Compound & Symmetry & Case & Functional & E$_{vac}$ − E$_F$ [eV] \\
\hline
Ga$_2$La$_5$(1 1 0) slab & Ibam & 14.0 Å thin film & r2SCAN & 2.90 \\